- SrCeO3 (perovskite), stress-free, space group Pnma: DFT-PBEsol (remark: not checked against measurements) softest optical mode frequency at Γ (20 atoms per cell, LO-TO splitting not included) 72 cm^-1, highest zone-centre optical phonon frequency in the 20-atom cell without LO-TO splitting 646 cm^-1
- perovskite YScO3, stress-free, space group Pnma: DFT-PBEsol (remark: not checked against measurements) softest optical mode frequency at Γ (20 atoms per cell, LO-TO splitting not included) 92 cm^-1, highest zone-centre optical phonon frequency in the 20-atom cell without LO-TO splitting 658 cm^-1
- perovskite-phase CaTiO3 with Mg occupying 1 of the Ti sites and La occupying 2 of the Ca sites in 8 formula units, lowest arrangement found, stress-free, space group P1: DFT-PBEsol (remark: not checked against measurements) softest optical mode frequency at Γ (40 atoms per cell, LO-TO splitting not included) 75 cm^-1, highest zone-centre optical phonon frequency in the 40-atom cell without LO-TO splitting 781 cm^-1
- perovskite-phase CaTiO3 with Y occupying 4 of the Ca sites and Al occupying 4 of the Ti sites in 8 formula units, one quasi-random cell, stress-free, space group P1: DFT-PBEsol (remark: not checked against measurements) softest optical mode frequency at Γ (40 atoms per cell, LO-TO splitting not included) 97 cm^-1, highest zone-centre optical phonon frequency in the 40-atom cell without LO-TO splitting 781 cm^-1
- TiO2:Be,W (rutile, 1 Be_Ti + 1 W_Ti in 8 f.u.), lowest arrangement found, stress-free, space group P1: DFT-PBEsol (remark: not checked against measurements; the rutile cell is partly reconstructed) softest optical mode frequency at Γ (24 atoms per cell, LO-TO splitting not included) 73 cm^-1, highest zone-centre optical phonon frequency in the 24-atom cell without LO-TO splitting 901 cm^-1
- MgO:Be (rock salt, 2 Be_Mg in 16 f.u.), one quasi-random cell, (111) film at -1% biaxial strain, space group P1: DFT-PBEsol (remark: not checked against measurements) softest optical mode frequency at Γ (32 atoms per cell, LO-TO splitting not included) 200 cm^-1, highest zone-centre optical phonon frequency in the 32-atom cell without LO-TO splitting 829 cm^-1
- rutile modification of TiO2, (110) film clamped to the lattice of WO2, space group Imma: DFT-PBEsol (remark: not checked against measurements) softest optical mode frequency at Γ (24 atoms per cell, LO-TO splitting not included) 64 cm^-1, highest zone-centre optical phonon frequency in the 24-atom cell without LO-TO splitting 807 cm^-1
- perovskite CaTiO3, (001) film at -2% biaxial strain, space group Pm: DFT-PBEsol (remark: not checked against measurements) softest optical mode frequency at Γ (20 atoms per cell, LO-TO splitting not included) 124 cm^-1, highest zone-centre optical phonon frequency in the 20-atom cell without LO-TO splitting 824 cm^-1